Simulation summary

crystal & symmetry & case & method & remark & result \\
\hline
the gas-phase ion-pair formation e⁻ + AgCl(C2H4) → AgCl⁻ + C2H4⁺ + e⁻ & - & - & ωB97M-V//ωB97X-D3(BJ) & not checked against measurements & thermochemical onset at 0 K 9.88 eV \\
Si (silicon) & Fd$\bar{3}$m & ordered alloy formed by replacing 1 out of every 8 Si atoms with Sn, neutral Si$_{7}$Sn supercell, space group P$\bar{4}$3m, uniaxial tension along [111], all other stress components relaxed & r²SCAN & not checked against measurements; earlier instabilities weren't tested & ideal tensile strength (first maximum of the true stress) 18.2 GPa; nominal tensile strain at the stress maximum 17.5 %; Δσ$_{ideal}$/σ$_{ideal}$(pure host) -14.7 % \\